crystal	space group	functional	result
Ag5La4Ba	P4/mmm, No. 123	DFT-r2SCAN	Im ε_inter at ħω = 3 eV 7.3; Im ε_inter at ħω = 5 eV 5.4
Ga6AuSr	P4/mmm, No. 123	DFT-r2SCAN	theoretical fundamental gap including spin–orbit effects 0.00 eV
In5AgHf4	P4/mmm, No. 123	DFT-r2SCAN	optical reflectivity R at 450 nm 50 %; optical reflectivity R at 550 nm 51 %; optical reflectivity R at 633 nm 53 %; optical reflectivity R at 650 nm 53 %
RhNi6Fe2	C2/m, No. 12	DFT-r2SCAN	number of electrons in occupied 3d states per Fe atom 6.6; band center ε_3d − EF of occupied Fe states -3.49 eV; number of electrons in occupied 3d states per Ni atom 8.8; band center ε_3d − EF of occupied Ni states -2.33 eV; number of electrons in occupied 4d states per Rh atom 8.4; band center ε_4d − EF of occupied Rh states -3.21 eV
ZrRb2Br2Cl4	I4/mmm, No. 139	r2SCAN+rVV10	electron band mass 1.90 mₑ
Sn2Ni2SrO7	I4/mmm, No. 139	r2SCAN+U	mean atoms-in-molecules (AIM) basin volume for Sr 17.2 Å3; mean atoms-in-molecules (AIM) basin volume for Ni 8.7 Å3; mean atoms-in-molecules (AIM) basin volume for Sn 9.3 Å3; mean atoms-in-molecules (AIM) basin volume for O 12.8 Å3
Rh2SrGeP	I4mm, No. 107	DFT-r2SCAN	volume-normalised absorption cross-section of a small spherical particle in water over 400–700 nm 20 μm²/μm³; volume-normalised absorption cross-section of a small spherical particle in water over 700–1350 nm 7.2 μm²/μm³
MgCuAgF6	C2/c, No. 15	r2SCAN+U	total magnetic moment per atom 0.00 μB/atom